According to harmonic transition-state theory on r2SCAN+rVV10//rev-vdW-DF2, the reaction Co(acac)2* → Co(CH3C(O)CHC(CH2)O)(acac)* + H* on Si-terminated CoSi2(111) precovered with 2.7 N(CH3)2 per nm² (1.49 nm² cell, acac: acetylacetonate) (remark: the same calculation in rev-vdW-DF2 missed its lab check on clean surfaces' barriers; may be too fast, as any rise to the separated fragments isn't counted; may be bound too weakly, as this method favours another spin) has a lg(k<sub>fwd</sub>/s⁻¹) at 200 °C of 4.7, a lg(k<sub>fwd</sub>/s⁻¹) at 300 °C of 6.0, a lg(k<sub>fwd</sub>/s⁻¹) at 400 °C of 6.9 and a log10(reaction probability per collision from the gas) at 300 °C, site blocking by the layer ignored of -1.7.
According to harmonic transition-state theory on r2SCAN+rVV10//rev-vdW-DF2, AlCl₃* dissociation to AlCl₂* and Cl* on the Al/Co-terminated CoAl(110) surface at a preadsorbed PF₃ coverage of 3.3 nm⁻² (lateral cell area: 0.91 nm²) (remark: the same calculation in rev-vdW-DF2 missed its lab check on clean surfaces' barriers; the slab's lower magnetic state isn't used; may be too fast, as any rise to the separated fragments isn't counted; further bonds break past the saddle) has a lg(k<sub>fwd</sub>/s⁻¹) at 200 °C of 8.6, a lg(k<sub>fwd</sub>/s⁻¹) at 300 °C of 9.4, a lg(k<sub>fwd</sub>/s⁻¹) at 400 °C of 9.9 and a log10(reaction probability per collision from the gas) at 300 °C, site blocking by the layer ignored of 0.0.
According to harmonic transition-state theory on optB88-vdW//rev-vdW-DF2, the elementary step N<sub>2</sub>O* ⟶ N<sub>2</sub>* + O* on a Ru(0001) surface precovered with hexafluoroacetylacetonate at 1.3 nm⁻² (1.59 nm² cell, hfac: hexafluoroacetylacetonate) (remark: the same calculation in rev-vdW-DF2 missed its lab check on clean surfaces' barriers) has a lg(k<sub>fwd</sub>/s⁻¹) at 200 °C of 11.7, a lg(k<sub>fwd</sub>/s⁻¹) at 300 °C of 11.9, a lg(k<sub>fwd</sub>/s⁻¹) at 400 °C of 12.0, a base-10 logarithm of the per-site reverse rate constant in s⁻¹ at 300 °C and unit coverages of -16.0 and a log10(reaction probability per collision from the gas) at 300 °C, site blocking by the layer ignored of 0.0.
According to harmonic transition-state theory on RPBE//rev-vdW-DF2, the reaction Ru(EtCp)2* → Ru(cyclo[C(CHCH3)CHCHCHCH])(EtCp)* + H* on Al-terminated RuAl(100) precovered with 2.5 CH3 per nm² (1.61 nm² cell) (remark: may be too fast, as any rise to the separated fragments isn't counted; the reactant is unbound in this method, so this means little) has a lg(k<sub>fwd</sub>/s⁻¹) at 200 °C of -3.4, a lg(k<sub>fwd</sub>/s⁻¹) at 300 °C of -0.6 and a lg(k<sub>fwd</sub>/s⁻¹) at 400 °C of 1.3.
At the harmonic transition-state theory on r2SCAN+rVV10//rev-vdW-DF2 level, the reaction SiH3CH3* → CH3* + SiH3* on Co/Si-terminated CoSi(100) precovered with 13.7 Si per nm² (1.17 nm² cell) (remark: the same calculation in rev-vdW-DF2 missed its lab check on clean surfaces' barriers; the slab's lower magnetic state isn't used) shows a lg(k<sub>fwd</sub>/s⁻¹) at 200 °C of -6.8, a lg(k<sub>fwd</sub>/s⁻¹) at 300 °C of -3.7, a lg(k<sub>fwd</sub>/s⁻¹) at 400 °C of -1.5, a base-10 logarithm of the per-site reverse rate constant in s⁻¹ at 300 °C and unit coverages of -12.9 and a reactive sticking coefficient at 300 °C (log10) of -15.7.
According to harmonic transition-state theory on optB88-vdW//rev-vdW-DF2, SiH<sub>2</sub>Cl<sub>2</sub>* dissociation to SiH<sub>2</sub>Cl* + Cl* on the (10-12) face of Si-terminated TaSi<sub>2</sub> carrying 3.9 N(CH<sub>3</sub>)<sub>2</sub> per nm² (1.53 nm² surface supercell) (remark: the same calculation in rev-vdW-DF2 missed its lab check on clean surfaces' barriers; an adsorbed state may be short-lived; it may split as it lands; the layer rearranges into a higher form than its reference, and a lower one may exist; further bonds break past the saddle) has a lg(k<sub>fwd</sub>/s⁻¹) at 200 °C of 1.6, a lg(k<sub>fwd</sub>/s⁻¹) at 300 °C of 3.2 and a lg(k<sub>fwd</sub>/s⁻¹) at 400 °C of 4.3.
According to harmonic transition-state theory on RPBE//rev-vdW-DF2, the reaction Rh(acac)(cod)* → Rh(CH3C(O)CHC(CH2)O)(cod)* + H* on Rh(111) precovered with 23.5 B per nm² (1.57 nm² cell, acac: acetylacetonate, cod: 1,5-cyclooctadiene) (remark: the surface itself rearranges; an adsorbed state may be short-lived; the layer has a lower arrangement that the search missed; the search may have missed a lower arrangement of the layer; may be too fast, as any rise to the separated fragments isn't counted) has a lg(k<sub>fwd</sub>/s⁻¹) at 200 °C of -1.1, a lg(k<sub>fwd</sub>/s⁻¹) at 300 °C of 1.2 and a lg(k<sub>fwd</sub>/s⁻¹) at 400 °C of 2.9.
At the harmonic transition-state theory on rev-vdW-DF2 level, HCOOH* → CHOH* + O* on Mo(110) already carrying 1.7 × 10¹⁴ C<sub>6</sub>H<sub>6</sub>/cm² (1.75 nm² surface supercell) (remark: this method missed its lab check on clean surfaces' barriers; the barrier may be too high, as the path starts above the reactants' lowest state) shows a lg(k<sub>fwd</sub>/s⁻¹) at 200 °C of 9.1, a lg(k<sub>fwd</sub>/s⁻¹) at 300 °C of 10.0, a lg(k<sub>fwd</sub>/s⁻¹) at 400 °C of 10.5 and a base-10 logarithm of the per-site reverse rate constant in s⁻¹ at 300 °C and unit coverages of -0.5.